When a Ga atom (bonded to 5 O; 3.45 Å from the defect) at interstitial H (charge -1; as a hydroxyl; nearest metals Ga at 2.4 Å, In at 2.6 Å, In at 2.6 Å, In at 2.6 Å and In at 2.9 Å) in amorphous In-Ga-Zn oxide (In:Ga:Zn = 2:2:1) is calculated with HSE06 on r²SCAN geometries (remark: such values missed their lab check; a learned potential made the glass; it may ionize in a larger cell; metals trap two of the electrons, and in HSE06 such forms are almost never as stable as charge +1; the sign means little, as η is near 1), the nuclear quadrupole coupling constant C_Q of ⁷¹Ga is -17.9 MHz. When the reaction NH2* + aniline → NHPh* + NH3 on α-cristobalite SiO2(101) surface with 4.9 NH2 groups per nm² (1.63 nm² cell, gas at 10 Pa) is calculated with transition-state theory on ωB97M-V//r²SCAN+rVV10 (remark: r2SCAN+rVV10 missed its lab check on sticking probabilities; the slab has a lower form; the surface is metastable, as it has a lower form), the Arrhenius activation energy of the reaction from the adsorbed state at 250 °C is 1.61 eV, the lg(k/s⁻¹) for the reaction starting from the adsorbed state, 250 °C is -3.8, the log10 of the backward rate constant (s⁻¹) at 250 °C is -3.3 and the log10 of the reactive sticking probability at 250 °C is -14.7. We ran scalar-relativistic r²SCAN on an isolated neutral Cu–Zr atom pair (lowest electronic state found, spin-unrestricted) and found that its expectation value of S² at a separation of 2 Å is 3.77 and its expectation value of S² at a separation of 2.2 Å is 3.77. We ran r²SCAN+rVV10 on the reaction O-H* + Ru(tmm)(CO)3 → O-Ru(CO)3(tmm·H)* (Ru(tmm)(CO)3 = tricarbonyl(trimethylenemethane)ruthenium) at a full inhibitor layer of (dimethylamino)trimethylsilane (bound by SiMe3(NMe2) + H* → SiC3H9* + C2H7N; 2.7 per nm²) on amorphous MoO3 with 4.1 OH/nm² (model of the native oxide on Mo) (1.46 nm² cell) (remark: a surface atom is drawn up, over an unknown barrier; an unconfirmed saddle; one patch of a glass that a learned potential made) and found that its reacting H···C separation at the transition state is 2.02 Å, its reacting Ru···O separation at the transition state is 2.78 Å, its reacting O···H separation at the transition state is 0.98 Å and its reacting Ru···C separation at the transition state is 3.20 Å. When Rh(111) with adsorbed NH and no other surface species or termination layer (coverage 1.01 per nm², intact) is calculated with RPBE, the min. d(N–Rh), adsorbate N to surface Rh is 1.98 Å. When an adlayer of OH on Si-terminated TiSi(210) (axes b < c < a) (0.97 nm² cell) is calculated with RPBE//rev-vdW-DF2 (remark: not checked against measurements; the surface itself rearranges; lies above a mixture of thinner and denser layers in rev-vdW-DF2), the adsorbate formation energy averaged over the layer, 14.4 nm⁻², with chemical potentials set by H2O(g) and H2(g) is -0.37 eV. We ran CCSD(T)//ωB97X-D3(BJ) on the SbF3⁺ + O + 2e⁻ channel in electron ionization of gaseous SbOF3 (remark: not checked against measurements) and found that its thermochemical threshold at 0 K is 14.06 eV. We ran PBE0-D3(BJ)//ωB97X-D3(BJ) on the gas-phase dissociative electron attachment e⁻ + tmeda → (CH3)2NCH2CH2⁻ + NMe2 (parent molecule: tetramethylethylenediamine) (remark: not checked against measurements) and found that its thermochemical threshold at 0 K is 3.02 eV. We ran scalar-relativistic r²SCAN on an isolated neutral Co–Ge atom pair (lowest electronic state found, the interaction energy over the bare nuclei's repulsion) (remark: not checked against measurements; r2SCAN's free Co atom has a configuration that isn't the lowest in CCSD(T)) and found that its Coulomb screening function at an internuclear distance of 0.9 Å is 0.0114, its Coulomb screening function at an internuclear distance of 1 Å is 0.00766, its Coulomb screening function at an internuclear distance of 1.1 Å is 0.00507, its Coulomb screening function at an internuclear distance of 1.2 Å is 0.00329, its Coulomb screening function at an internuclear distance of 1.3 Å is 0.00211 and its Coulomb screening function at an internuclear distance of 1.4 Å is 0.00130. When a Si vacancy paired with a C atom occupying a Si lattice site in beta-Si3N4 (charge -4, C1 symmetry, local vibrational mode: the highest of 2 found about its light atoms, mainly a stretch of N-C) is calculated with DFT (r2SCAN) (remark: the structure may be metastable in r2SCAN; further local modes may be missing), the ω_harm is 1688 1/cm, the harmonic frequency with ¹³C substituted for ¹²C at the defect C atom is 1657 1/cm and the harmonic LVM frequency for ¹⁵N instead of ¹⁴N at one nitrogen located 1.25 Å from the defect carbon is 1659 1/cm. We ran B2GP-PLYP-D3(BJ)//ωB97X-D3(BJ) on the gas-phase ion-pair formation e⁻ + Mo(C4H6)(CO)2 → Mo(CO)2⁻ + 1,3-C4H6⁺ + e⁻ (ligand: butadiene) (remark: not checked against measurements) and found that its thermochemical threshold at 0 K is 10.71 eV. When interstitial Al in tetragonal Al3Hf (I4/mmm) (D022 structure) is calculated with r²SCAN + transition-state theory with r²SCAN vibrations (remark: this method missed its lab check on diffusion in compounds), the log10 of the defect diffusion coefficient along the c axis in cm²/s at 300 °C is -13.4. We ran rev-vdW-DF2 on CHCCHCHC on a tetragonal MoSi2(110) surface terminated by both Mo and Si atoms and found that its minimum bond length from adsorbed-species carbon to surface silicon is 1.84 Å, its minimum bond length from adsorbed-species carbon to surface molybdenum is 2.26 Å, its d_max(C-C) within the adsorbate is 1.49 Å and its largest C-H bond length inside the adsorbate is 1.10 Å. We ran hybrid DFT (HSE06) on O-vacancy defect near the interface of an amorphous HfO2 film on amorphous In3GaZn2O8 (4.4 Å into the amorphous HfO2 from interface 1, at a site bonded to 3 Hf) (remark: one site in one model; one charge is only metastable; the defect moves or rebonds away from this site; not converged with the cell's size; a lower structure may be missing; this method missed its lab check; includes rebonding) and found that its configuration coordinate displacement ΔQ for the +2/0 transition is 15.8 amu^½ Å. We ran DFT (r2SCAN) on Pca2₁ ZrO2 with 3.12% Sr on cation sites, compensated by vacancies on 1.56% of O sites (clamped to the polar phase's (111) plane at -2% biaxial strain, in its own lowest orientation, one quasi-random Zr31SrO63 cell) (remark: not checked against measurements) and found that its energy above the polar Pca2_1 film is 0.0 meV per formula unit. We ran harmonic transition-state theory on rev-vdW-DF2 on Si(CH3)2(OH)* → Si(CH3)2* + OH* on Ru(0001) (remark: this method missed its lab check on barriers) and found that its log10(kf/s⁻¹) at 200 °C is 5.3, its log10(kf/s⁻¹) at 300 °C is 6.6, its log10(kf/s⁻¹) at 400 °C is 7.6 and its lg(k_rev/s⁻¹) at 300 °C, site-normalised, unit coverages is 8.8. When SiICH2CHCH2(ads) on IrSi(011) (b < a < c setting) with outermost Si layer is calculated with rev-vdW-DF2, the minimum bond length from adsorbed-species carbon to surface iridium is 2.19 Å, the minimum bond length from adsorbed-species carbon to surface silicon is 1.92 Å, the minimum bond length from adsorbed-species silicon to surface iridium is 2.33 Å, the minimum bond length from adsorbed-species iodine to surface silicon is 2.83 Å, the d_max(C-C) within the adsorbate is 1.54 Å and the r(C–Si) within the adsorbate is 1.90 Å. We ran TASK on missing O atom with 2 H atoms added, near the boundary of amorphous Al2O3 on amorphous In3GaZn2O8 (2.6 Å into the amorphous In3GaZn2O8 from interface 1) (remark: one site in one model; the glass itself may hold the carrier; the passivant doesn't stay bonded at the defect; the defect moves or rebonds away from this site; includes a wider rearrangement of the stack; an unsure charge correction; the same calculation in HSE06 missed its lab check) and found that its defect level (+4/+2) above EV of a-In3GaZn2O8 is 0.65 eV. We ran PBEsol on r²SCAN+rVV10 geometries on perovskite CaTiO3 with 6 Zr for Ti in 8 formula units (one quasi-random cell, stress-free, space group P21, pseudocubic axes a ≤ b ≤ c) (remark: not checked against measurements) and found that its mean Ca Born charge Z* parallel to a is 2.46 e, its average Born effective charge of Ca along the b axis is 2.42 e, its mean cc component of the Born effective charge tensor of Ca is 2.38 e, its mean Zr Born charge Z* parallel to a is 6.00 e, its average Born effective charge of Zr along the b axis is 6.02 e and its mean cc component of the Born effective charge tensor of Zr is 5.76 e. When interstitial Cu in zincite (ZnO) (charge +1, no free-carrier scattering, 1e20 defects/cm³) is calculated with HSE06 (partly with r²SCAN force constants) + T-matrix and Boltzmann transport (remark: the same calculation in r2SCAN missed its lab check on dopants that give free carriers; the defect's scattering is probably a little low), the mean phonon relaxation rate due to defect scattering at 1.5 THz is 4.4 ns⁻¹, the mean phonon relaxation rate due to defect scattering at 2 THz is 69 ns⁻¹, the mean phonon relaxation rate due to defect scattering at 3 THz is 75 ns⁻¹ and the mean phonon relaxation rate due to defect scattering at 4 THz is 68 ns⁻¹. We ran DFT (r2SCAN) on a Zn atom (bonded to 4 O; 2.67 Å from the defect) at interstitial H (charge -1; as H on metal; nearest metals Ga at 1.6 Å, Ga at 1.9 Å, Ga at 2.6 Å, Zn at 2.7 Å and Zn at 3.2 Å) in a-GaZnO (Ga:Zn = 2:1) (remark: such values missed their lab check; a learned potential made the glass; usually not the lowest form at this charge) and found that its ⁶⁷Zn quadrupolar coupling constant C_Q is 15.6 MHz and its asymmetry parameter of the nuclear quadrupole interaction is 0.58. When RuF4 adsorbed on Al-terminated RuAl(100) precovered with 4.7 I per nm² (1.07 nm² cell) is calculated with optB88-vdW//rev-vdW-DF2 (remark: the same calculation in rev-vdW-DF2 missed its lab check on clean surfaces), the adsorption energy E_ads (negative = bound) is -7.20 eV and the shift in adsorption energy vs. the clean surface (positive if weaker) is 1.42 eV. We ran LDA on r²SCAN+rVV10 geometries on a free-standing (110) slab of polar orthorhombic (Pca21) HfO2 with 8 cation layers (polar axis c, with 3 HCl taken up on each face per 36 Å² cell) (remark: not checked against measurements) and found that its surface energy σ (mean of both faces, relative to the crystal and free HCl at 0 K) is -0.60 J/m², its energy above the monoclinic bulk (space group P21/c), with HCl referenced to the free molecule at 0 K is -120.9 meV per cation, its energy of the uncleaved crystal above the bulk monoclinic phase (space group P21/c) is 48.6 meV per cation and its ΔE_ads per HCl vs. the bare slab (exothermic if negative) is -1.874 eV. We ran CCSD(T)//ωB97X-D3(BJ) on the gas-phase ion-pair formation e⁻ + Mo(NCMe) → Mo⁻ + MeCN⁺ + e⁻ (NCMe: acetonitrile) (remark: not checked against measurements) and found that its thermochemical threshold at 0 K is 12.04 eV. We ran rev-vdW-DF2 on r²SCAN+rVV10 geometries on the reaction Si-CH3 + HCl → Si-Cl + CH4 of one molecule with one Si-CH3 bond in OSG (SiCOH) with one methyl group per three Si atoms (modeled as Si30C10O55H30) (at one 1.84 Å bond picked for a low transition state, with the attacked Si bonded to 3 O and 1 C, and the leaving C to 3 H and 1 Si at angles of 111°, 111° and 111° to the bond) (remark: barely checked against measurements; the glass is a bond-switching model; probably about 0.2 eV too low, to judge by coupled cluster on molecules) and found that its transition state energy ETS (referenced to the free gas and pristine glass) is 1.47 eV and its transition-state energy above the molecule's lowest state beside the bond is 1.89 eV. When gaseous SF4Br (name: bromotetrafluorosulfur) is calculated with PBE0-D3(BJ)//ωB97X-D3(BJ) (remark: not checked against measurements), the anion vertical electron detachment energy (VEDE) is 4.40 eV. When MoO2Cl2 adsorbed on a full inhibitor layer of aniline (bound by aniline → aniline*; 0.9 per nm²) on amorphous Al2O3 with a surface F density of 7.2 nm⁻² (1.11 nm² cell) is calculated with HSE06-D3(BJ)//r²SCAN+rVV10 (remark: not checked against measurements; includes a rearrangement of the surface; one patch of a glass that a learned potential made; the slab has a lower form), the molecular E_ads, negative for exothermic adsorption is -1.09 eV. When TiCl4 + SiH4 → Ti(SiH3)Cl3 + HCl (silylation, gas phase) is calculated with transition-state theory with Eckart tunneling on CCSD(T)//ωB97X-D3(BJ) (remark: not checked against measurements; its basis overbinds saddles with such heavy atoms, so the barrier is probably too low), the log10 rate constant (cm3 molecule-1 s-1, 100 °C, high-P limit) is -40.3, the log10 rate constant (cm3 molecule-1 s-1, 200 °C, high-P limit) is -34.4, the log10 rate constant (cm3 molecule-1 s-1, 300 °C, high-P limit) is -30.5 and the log10 rate constant (cm3 molecule-1 s-1, 400 °C, high-P limit) is -27.7. We ran DFT (r2SCAN) on an O vacancy (charge +1; the missing O was bonded to 2 In and 1 Ga; nearest metals Ga at 1.8 Å, In at 2.5 Å, In at 2.6 Å, Ga at 2.9 Å and In at 3.6 Å) in a-InGaO (In:Ga = 3:1) (remark: not checked against measurements; a learned potential made the glass; it may ionize in a larger cell; this form is never the stable one in HSE06) and found that its rms width of the whole ESR spectrum from In, Ga and H hyperfine coupling is 90.2 mT, its standard deviation of the full EPR spectrum due to In, Ga and H hyperfine splittings excluding the largest-contributing nucleus is 19.9 mT and its spin participation ratio (as a fraction of a cell of about 180 atoms) is 0.032. We ran ωB97X-D3(BJ) on gaseous SH(NMe2)⁻ (doublet, in loosely held pieces, anion of: (dimethylamido)hydridosulfur) and found that its Hirshfeld partial charge on sulfur is -0.77 e and its Hirshfeld ρs(S) is 0.02. When the gas-phase reaction PMe2(NHtBu) → PMe2 + NHtBu is calculated with a collision-limit estimate on CCSD(T)//PBE0-D3(BJ) (remark: not checked against measurements), the log10 of the upper limit to the high-pressure-limit rate constant (s⁻¹) at 200 °C is -14.9, the log10 of the upper limit to the high-pressure-limit rate constant (s⁻¹) at 300 °C is -8.8 and the log10 of the upper limit to the high-pressure-limit rate constant (s⁻¹) at 400 °C is -4.5. When cation-vacancy-compensated O-doped zinc blende GaN (O on 12.5% of anion sites, vacancies on 4.17% of cation sites) (stress-free, Ga46N42O6 cell) is calculated with HSE06 on r²SCAN+rVV10 geometries (remark: this method missed its lab check), the calculated Eg (counting any defect levels) is 2.46 eV.